Calculated properties

[B2GP-PLYP-D3(BJ)//ωB97X-D3(BJ)] gas-phase ion-pair formation e⁻ + Si(NMe2)2(OEt) → Si(NMe2)2⁺ + OEt⁻ + e⁻ (remark: not checked against measurements): thermochemical threshold at 0 K = 8.70 eV
[rev-vdW-DF2//r2SCAN+rVV10] methyl-terminated amorphous SiO2 with residual OH (2.8 Si-CH3 and 1.4 OH per nm²), a model of SiOCH, reaction O-[C4H12NSi]* + MoO2Cl2 → O-MoOCl2(O[C4H12NSi])* at a full inhibitor layer of bis(dimethylamino)dimethylsilane (bound by SiMe2(NMe2)2 + H* → SiC4H12N* + C2H7N; 0.7 per nm²), 1.45 nm² surface unit cell (remark: not checked against measurements; one patch of a glass that a learned potential made; the slab may have a lower form): ΔE, separated reactants → adsorbed products = -0.20 eV
[r2SCAN+rVV10//rev-vdW-DF2] Al(acac) adsorbed on Ni(111), acac: acetylacetonate (remark: the same calculation in rev-vdW-DF2 missed its lab check): formation energy relative to Al(s), CH4(g), H2O(g) and H2(g) = 2.83 eV
[r2SCAN+rVV10] dimerized Si(100)-(2×1) with one terminal Si-H bond per dimer atom, etch step (*Si)2(*SiH)SiF + HF(g) → (*Si)(*SiH)SiF2 + *SiH (HF breaking the Si-Si back bond; biaxially strained by -2%), 1.14 nm² supercell (remark: its k-points omit Γ, so the gap may be too wide): highest occupied orbital energy of the initial slab on the absolute vacuum scale = -5.24 eV, lowest unoccupied level of the slab relative to the vacuum level before reaction = -3.62 eV
[RPBE//rev-vdW-DF2] MoO2(acac)2 adsorbed on Mo(321), acac: acetylacetonate (remark: the same calculation in rev-vdW-DF2 missed its lab check; some starts fell apart, so it may be short-lived): adsorption energy, with more negative values meaning stronger binding = -3.27 eV, formation energy relative to Mo(s), CH4(g), H2O(g) and H2(g) = 8.99 eV
[DD-PBE0] a-InGaZnO (In:Ga:Zn = 4:1:1) with one O atom replaced by F, Fermi level at the conduction band edge, reference states ½F2 and ½O2, oxygen site with original nearest neighbors Ga (1.98 Å) and In (2.11, 2.23, 2.43 Å) (remark: a learned potential made the glass; not checked against measurements; one site in one model): defect formation energy, q = +1 = -0.97 eV
[PBE0-D3(BJ)] gaseous GaCl2(StBu): dipole moment of the molecule, μ = 3.49 D, ε_HOMO = -7.62 eV, calculated H-L gap = 6.18 eV, ZPE correction to the electronic energy = 332.4 kJ mol⁻¹, standard molar entropy S°_m(298 K) = 448 J/(mol K), harmonic wavenumber of the strongest infrared band = 438 cm^-1
[ωB97X-D3(BJ)] the gas-phase reaction Si(OCH3)3(CH2CH2CH3) + Si(O)(OSiH3)2 → Si(OCH3)(OSiH3)2(OSi(OCH3)2(CH2CH2CH3)), second reactant: a molecular model of a silanone, which is an Si=O; surface modeled: silica: r_Si–O (broken bond, product geometry) = 3.73 Å, MBO(Si···O) for the cleaved bond in the product = 0.00, r_Si–O (new bond, product geometry) = 1.63 Å, Hirshfeld charge on the less positive Si at the reaction site in the product = 0.53 e, Hirshfeld charge on the more positive Si at the reaction site in the product = 0.60 e
[DD-PBE0] Cl on O's site in amorphous In-Ga oxide (In:Ga = 2:1), at an O site originally bonded to Ga at 1.86 Å, Ga at 1.94 Å, In at 2.26 Å, Fermi level at the conduction band minimum, against ½Cl2 and ½O2 (remark: a learned potential made the glass; not checked against measurements; one site in one model; includes a lasting rearrangement of the glass): defect formation energy, q = -1 = 3.50 eV
[DFT-r2SCAN] monoclinic (P21/c) Hf0.5Zr0.5O2 with Sc on 6.25% of the cation sites and W on 3.12% of the cation sites, stress-free, one quasi-random Zr15Hf14Sc2WO64 cell: average low-frequency dielectric constant at constant strain = 19.4, lowest principal clamped static permittivity ε^S = 15.8, intermediate principal static κ at fixed strain = 20.2, largest principal static dielectric constant at fixed strain = 22.2
[rev-vdW-DF2] atomic O adsorbed on Si-terminated MnP-type RhSi(011) (axes b < a < c): shortest adsorbate-to-substrate O–Si bond distance = 1.60 Å, shortest adsorbate-to-substrate O–Rh bond distance = 2.31 Å
[PBE0-D3(BJ)//ωB97X-D3(BJ)] ion-pair production in the gas phase (e + Fe(CO)3 → CO⁺ + Fe(CO)2⁻ + e) (remark: not checked against measurements; a ground state's spin is unsure): thermochemical threshold at 0 K = 14.45 eV
[RPBE//r2SCAN+rVV10] Si0.5Ge0.5(100)-(2×1), with one F on each dimer atom, etch step H(g) → H (on its neighbour Si), with the surface's Ge-Si parted (the first reaction of H• near the Ge-Si dimer bond of (*Si)2(*SiF)GeF), at a site where one Si atom starts bonded to F at 1.59, Ge at 2.38, Ge at 2.39, Ge at 2.46 Å, 1.22 nm² cell (remark: not checked against measurements; its electronic state is in doubt; one random arrangement of the alloy): reaction energy ΔEr from the isolated reactants to the product = -1.25 eV
[RPBE] B at the coincidence interface of Cu(111) with β-Si3N4(0001), one solute atom per 0.50 nm², matched at 9:1 surface cells, rotated by 0°, Si3N4 strained by -0.3% and -0.3% (remark: the same calculation in r2SCAN missed its lab check; an idealized interface, with no sites tried inside the Si3N4; the fracture surfaces are metastable; the conductor would break within itself first): change in Griffith work of interfacial separation per solute atom (Rice-Wang, negative if embrittling), solute on the copper fracture surface = 0.29 eV
[ωB97M-V//ωB97X-D3(BJ)] gas-phase dissociation Si(OMe)3 → Si(OMe)2 + OCH3 (remark: not checked against measurements): D_0 = 2.60 eV
[TASK] a stack of pseudomorphic In0.5Ga0.5As on InP(001), interface 1 (remark: the alloy is an ordered stand-in; the same calculation in HSE06 missed its lab check): valence band offset (VBM of In0.5Ga0.5As less that of InP) = 0.47 eV